crystal	space group	case	method	remark	defect formation enthalpy ΔHf [eV]
GaIn3PAs3	Amm2	neutral As interstitial, 32-atom cell, from the pure elements	SevenNet-l3i5 (machine-learned potential)	-	2.0
SnSi4C5	P3m1	neutral C interstitial, 30-atom cell, from the pure elements	DFT-PBE	doubtful: it includes the strain energy of another functional's geometry	5.3
Mg2CdZnTe4	Pm	neutral antisite Te on the Mg sublattice (site 1 of 2), 32-atom supercell, referenced to the pure elements	DFT-PBEsol	-	3.1
Ba3ZrSn2O9	P4/mmm	neutral Zr-on-Sn antisite, 30-atom cell, from the pure elements	DFT-PBE	doubtful: it includes the strain energy of another functional's geometry	-6.3
HfSTe	-	neutral Hf vacancy defect in a sheet, 36-atom supercell, referenced to the pure elements	SevenNet-0 (machine-learned potential)	-	3.4
fluorite SrF2	Fm-3m	neutral Sr vacancy defect, F-rich limit, 24-atom supercell	SevenNet-0 (machine-learned potential)	-	2.0
GaAl3B2N6	Cm	neutral N vacancy defect (site 6 of 6), 36-atom supercell, referenced to the pure elements	PET-OMat-S+D3(BJ) (machine-learned potential)	-	4.6
Ge3Si	P-4m2	neutral Ge vacancy defect (next to 2 Ge and 2 Si), Ge-rich limit, 32-atom supercell	revPBE	doubtful: it includes the strain energy of another functional's geometry	3.0
tetragonal BaTiO3	P4mm	neutral Ba vacancy, 30-atom cell, from the pure elements	DFT-PBEsol	-	9.1
Cu	Fm-3m	neutral interstitial C, 27-atom supercell, referenced to the pure elements	PBE+D3	doubtful: it includes the strain energy of another functional's geometry	2.9
GeSi3	Pmma	neutral Ge vacancy defect, Si-rich limit, 32-atom supercell	PET-OMAD-S (machine-learned potential)	-	3.2
ZrTiSi4	P2/c	neutral interstitial O, 36-atom supercell, referenced to the pure elements	DFT-r2SCAN	doubtful: it includes the strain energy of another functional's geometry	-1.4
zinc-blende CdS	-	neutral Cd vacancy defect, S-rich limit, 32-atom supercell	AM05	-	2.7
HfTi2TaSi8	Pm	neutral antisite Ti on the Si sublattice (site 6 of 8), 24-atom supercell, referenced to the pure elements	DFT-PBEsol	-	0.3
HfSnGe2Si2N8	P1	neutral Si vacancy defect (site 2 of 2), 28-atom supercell, referenced to the pure elements	DFT-r2SCAN	-	9.1
tsumoite (BiTe)	-	neutral antisite Bi on the Te sublattice (site 3 of 3), Te-rich limit, 36-atom supercell	PBE+D3(BJ)	doubtful	1.5
ScGa2AlO6	Cm	neutral O vacancy defect (next to 1 Ga and 2 Sc), 30-atom supercell, referenced to the pure elements	DFT (LDA)	doubtful: it includes the strain energy of another functional's geometry	5.3
AgAl	P-6m2	neutral interstitial Al, Ag-rich chemical potentials, 36 atoms per supercell, biaxial ε∥ = +0.8% in (0001)	DFT (LDA)	doubtful: it includes the strain energy of another functional's geometry	3.2
wurtzite AlN	-	neutral interstitial H, Al-rich limit, 36-atom supercell	rSCAN	doubtful: it includes the strain energy of another functional's geometry	3.0
WO3	P4/nmm	neutral interstitial W, O-rich limit, 32-atom supercell	DFT-PBE	-	12.7
AuCuO	Cmme	neutral Cu vacancy defect, 24-atom supercell, referenced to the pure elements	DFT-PBEsol	-	0.3
layered Li2MnO3	C2/m	neutral Li vacancy (site 3 of 3), 36-atom cell, from the pure elements	WC	doubtful: it includes the strain energy of another functional's geometry	4.4
Pb2ZrTiO6	Amm2	neutral O vacancy defect (next to 1 Ti and 1 Zr), 30-atom supercell, referenced to the pure elements	DFT-PBE	-	4.7
NbMo2S3Se3	P3m1	neutral S vacancy defect (site 1 of 3), 36-atom supercell, referenced to the pure elements	DFT (LDA)	doubtful: it includes the strain energy of another functional's geometry	3.4
ScGa2AlN4	P3m1	neutral antisite Al on the Ga sublattice (site 1 of 2), 32-atom supercell, referenced to the pure elements	DFT-PBE	-	-1.8
ScTaB4	Pmmm	neutral Sc-on-Ta antisite, under -1.5% of biaxial strain in the (001) plane ({10-10} on the underlying hexagonal axes), 24-atom cell, from the pure elements	DFT-PBEsol	doubtful: it includes the strain energy of another functional's geometry	-0.1
Ga6P5As	P3m1	neutral Ga vacancy (site 6 of 6), 36-atom cell, from the pure elements	MACE-MPA-0 (machine-learned potential)	-	2.4
Cu3P	P-3c1	neutral Cu vacancy defect (next to 9 Cu and 3 P), P-rich limit, 24-atom supercell	RPBE	doubtful: it includes the strain energy of another functional's geometry	0.1
Zr2Rh	I4/mcm	neutral Rh vacancy, 24-atom cell, Rh-rich	r2SCAN+D3(BJ)+SOC	doubtful: it includes the strain energy of another functional's geometry	3.2
CoNi3Al4	Im-3m	neutral Al vacancy, 32-atom cell, from the pure elements	SevenNet-0 (machine-learned potential)	-	2.0
Ta2SiGe	Pmm2	neutral antisite Ta on the Ge sublattice, 32-atom supercell, referenced to the pure elements	PET-OMat-S (machine-learned potential)	-	0.8
ZrWCB	R3m	neutral W interstitial, 28-atom cell, from the pure elements	PET-OMat-S (machine-learned potential)	-	7.8